At the the Bethe-Salpeter equation for an X-ray absorption spectrum (on r2SCAN's bands) level, Zr$_3$Ba$_4$O$_{10}$ [I4/mmm, tetragonal] (remark: at one of O's 4 sites) shows a BSE absorption cross-section at the first O K-edge peak of 2.02 Mb.

According to the Bethe-Salpeter equation for an X-ray absorption spectrum (on r2SCAN's bands), Ga$_3$YSrO$_7$ [Cmm2, orthorhombic] has a BSE absorption cross-section at the first O K-edge peak of 0.91 Mb.

At the the Bethe-Salpeter equation for an X-ray absorption spectrum (on r2SCAN's bands) level, ZrY$_2$O$_5$ [C2/c, monoclinic] (remark: at one of O's 3 sites) shows a BSE absorption cross-section at the first O K-edge peak of 1.68 Mb.

According to the Bethe-Salpeter equation for an X-ray absorption spectrum (on r2SCAN's bands), Hg$_2$CdO$_6$S [P-1, triclinic] (element: O, site: O2) (remark: at one of O's 6 sites) has a BSE absorption cross-section at the first O K-edge peak of 2.36 Mb.

At the the Bethe-Salpeter equation for an X-ray absorption spectrum (on r2SCAN's bands) level, Ta$_2$Bi$_2$CaO$_9$ [Cmc2$_1$, orthorhombic] (remark: at one of O's 5 sites) shows a BSE absorption cross-section at the first O K-edge peak of 1.84 Mb.

At the the Bethe-Salpeter equation for an X-ray absorption spectrum (on r2SCAN's bands) level, WMg$_3$O$_6$ [R-3, rhombohedral] (remark: at one of O's 2 sites) shows a BSE absorption cross-section at the first O K-edge peak of 1.76 Mb.

According to the Bethe-Salpeter equation for an X-ray absorption spectrum (on r2SCAN's bands), V$_2$Ba$_3$O$_8$ [R-3m, rhombohedral] (remark: at one of O's 2 sites) has a BSE absorption cross-section at the first O K-edge peak of 2.08 Mb.

According to the Bethe-Salpeter equation for an X-ray absorption spectrum (on r2SCAN's bands), CuNaO [I4/mmm, tetragonal] has a BSE absorption cross-section at the first O K-edge peak of 2.14 Mb.

At the the Bethe-Salpeter equation for an X-ray absorption spectrum (on r2SCAN's bands) level, Ag$_2$VO$_6$P [C2/m, monoclinic] (remark: at one of O's 5 sites) shows a BSE absorption cross-section at the first O K-edge peak of 0.59 Mb.

At the the Bethe-Salpeter equation for an X-ray absorption spectrum (on r2SCAN's bands) level, Sn$_3$Ti$_2$O$_{10}$ [Cmm2, orthorhombic] (remark: at one of O's 10 sites) shows a BSE absorption cross-section at the first O K-edge peak of 0.87 Mb.

According to the Bethe-Salpeter equation for an X-ray absorption spectrum (on r2SCAN's bands), LaCO [C2/m] has a BSE absorption cross-section at the first O K-edge peak of 1.30 Mb.

At the the Bethe-Salpeter equation for an X-ray absorption spectrum (on r2SCAN's bands) level, Al$_4$Y$_2$Sr$_6$O$_{15}$ [C2, monoclinic] (remark: at one of O's 8 sites) shows a BSE absorption cross-section at the first O K-edge peak of 1.94 Mb.

According to the Bethe-Salpeter equation for an X-ray absorption spectrum (on r2SCAN's bands), Ti$_2$CeO$_6$ [C2/c, monoclinic] (remark: at one of O's 3 sites) has a BSE absorption cross-section at the first O K-edge peak of 1.84 Mb.

At the the Bethe-Salpeter equation for an X-ray absorption spectrum (on r2SCAN's bands) level, sinoite (Si$_2$ON$_2$) shows a BSE absorption cross-section at the first O K-edge peak of 3.05 Mb.

According to the Bethe-Salpeter equation for an X-ray absorption spectrum (on r2SCAN's bands), Dy$_3$SbO$_3$ [C2/m, monoclinic] (remark: at one of O's 3 sites) has a BSE absorption cross-section at the first O K-edge peak of 2.23 Mb.

According to the Bethe-Salpeter equation for an X-ray absorption spectrum (on r2SCAN's bands), Na$_3$Y$_3$B$_4$O$_{12}$ [P6$_3$mc, hexagonal] (remark: at one of O's 3 sites) has a BSE absorption cross-section at the first O K-edge peak of 1.94 Mb.

According to the Bethe-Salpeter equation for an X-ray absorption spectrum (on r2SCAN's bands), 2H delafossite CoAgO$_2$ has a BSE absorption cross-section at the first O K-edge peak of 3.68 Mb.

According to the Bethe-Salpeter equation for an X-ray absorption spectrum (on r2SCAN's bands), Ca4P2O [I4/mmm] has a BSE absorption cross-section at the first O K-edge peak of 2.10 Mb.

According to the Bethe-Salpeter equation for an X-ray absorption spectrum (on r2SCAN's bands), zircon-type ScPO4 [I41/amd] has a BSE absorption cross-section at the first O K-edge peak of 1.15 Mb.

According to the Bethe-Salpeter equation for an X-ray absorption spectrum (on r2SCAN's bands), orthorhombic Ba$_2$SiO$_4$ (remark: at one of O's 3 sites) has a BSE absorption cross-section at the first O K-edge peak of 2.31 Mb.

At the the Bethe-Salpeter equation for an X-ray absorption spectrum (on r2SCAN's bands) level, W$_4$ZrO$_{12}$ [P2$_1$/c, monoclinic] (element: O) shows a BSE absorption cross-section at the first O K-edge peak of 1.44 Mb.

According to the Bethe-Salpeter equation for an X-ray absorption spectrum (on r2SCAN's bands), scheelite-type HoAsO$_4$ has a BSE absorption cross-section at the first O K-edge peak of 2.16 Mb.

According to the Bethe-Salpeter equation for an X-ray absorption spectrum (on r2SCAN's bands), GaCoLa$_2$O$_6$ [C2/m, monoclinic] (remark: at one of O's 2 sites) has a BSE absorption cross-section at the first O K-edge peak of 0.91 Mb.

At the the Bethe-Salpeter equation for an X-ray absorption spectrum (on r2SCAN's bands) level, La$_2$Si$_3$O$_9$ [P-1, triclinic] (element: O) (remark: at one of O's 9 sites) shows a BSE absorption cross-section at the first O K-edge peak of 0.57 Mb.